First-principles data

Measurements on MgAl2O4 (Fd-3m) find a shear modulus of 108 GPa (spinel, single crystal, 298 K, Hill average from single-crystal elastic constants) and a Young's modulus of 238 GPa (ceramic).
Task: estimate the r2SCAN result for magnesium aluminate spinel in Fd-3m.
Answer: rigidity modulus 108 GPa and modulus of elasticity 275 GPa

Task: estimate the r2SCAN result for the (001) surface of NaGaSi in P4/nmm (remark: on (001), with the saddle 0.16 eV below the gas).
Answer: H2O dissociation barrier starting from the gas-phase molecule at the r2SCAN level 0.00 eV

Q: What does r2SCAN give for ThPd2 in I4/mmm?
A: The crystal density is 11.76 g/cm3, the signed distance to the hull of all other phases (positive above) is -8 meV per atom, the atomization energy per atom is 5.63 eV per atom and the DOS(E_F) is 0.37 per eV per atom.

Task: estimate the r2SCAN result for La3Pt4 in R-3 (NM calculation).
Answer: cell volume per atom 23.3 A^3/atom

Task: estimate the r2SCAN+D4 result for ThGeSe3 in P2_1/m.
Answer: cell volume per atom 25.8 A^3/atom

Task: estimate the r2SCAN result for Os2GaAl3 in C2.
Answer: crystal density 10.59 g/cm3, signed distance to the hull of all other phases (positive above) 21 meV per atom and atomization energy per atom 5.49 eV per atom

Q: What does r2SCAN give for GePoO4 in I4_1/amd?
A: The crystal density is 7.19 g/cm3 and the atomization energy per atom is 4.32 eV per atom.

Task: estimate the r2SCAN result for the (103) surface of NbNi2Si2 in I4/mmm (NM calculation).
Answer: surface formation energy 1.81 J/m2

Task: estimate the r2SCAN+rVV10 result for the (10-1) surface of C12As4N12BrF31 in P1.
Answer: surface formation energy 0.12 J/m2

Q: What does PBEsol give for K3Li5Bi2 in P-3m1?
A: The cell volume per atom is 33.6 A^3/atom.

Task: estimate the r2SCAN result for TiCuGaGe in Pmmm.
Answer: calculated band-gap energy 0.00 eV

Q: What does r2SCAN+rVV10 give for RhTi4Te10 in C2/m?
A: The bulk modulus is 30 GPa.

Q: What does r2SCAN+rVV10 give for the (11-20) surface of Pb3Ir2S3 in R-3?
A: The surface formation energy is 0.91 J/m2.

Task: estimate the r2SCAN result for Ag2PbP2 in Cmcm (NM calculation).
Answer: cell volume per atom 21.7 A^3/atom

Q: What does r2SCAN give for CsAlTiO4 in Pna21?
A: The crystal density is 3.52 g/cm3, the signed distance to the hull of all other phases (positive above) is -26 meV per atom and the atomization energy per atom is 5.98 eV per atom.

Task: estimate the r2SCAN result for GdTiTaO6 in Pnc2.
Answer: rigidity modulus 81 GPa and modulus of elasticity 210 GPa

Task: estimate the r2SCAN, for its lowest face result for Sc3Ta2TlB8Bi in P3m1.
Answer: surface energy 0.13 J/m2 and work function 4.35 eV

Q: What does r2SCAN give for LiFe7Co16Sn7P in F-43m?
A: The crystal density is 8.88 g/cm3, the signed distance to the hull of all other phases (positive above) is 71 meV per atom, the atomization energy per atom is 4.34 eV per atom and the DOS(E_F) is 0.14 per eV per atom.

Q: What does HSE06 give for K2SiP2 in Ibam?
A: The calculated band-gap energy is 1.97 eV.

Task: estimate the r2SCAN+U result for the (10-14) surface of BaV(BO3)2 in R-3 (on: anion).
Answer: E_ads(H) on an anion -0.70 eV

Q: What does DD-r2SCANH with spin-orbit coupling give for BiGaWO6 in P31c?
A: The difference between the lowest direct and fundamental band gaps (E_dir − E_g) in DD-r2SCANH is 0.10 eV.

Q: What does r2SCAN+D4 give for Sc4Hf5Ge8Se24 in Cm?
A: The crystal density is 5.77 g/cm3 and the signed distance to the hull of all other phases (positive above) is 38 meV per atom.

Task: estimate the r2SCAN+rVV10 result for CsNaCuTaTe2Se2 in Ama2.
Answer: net spin moment 0.00 μB per atom

Q: What does r2SCAN give for LiMn5N6 in C2/m?
A: The formation energy is -0.63 eV per atom.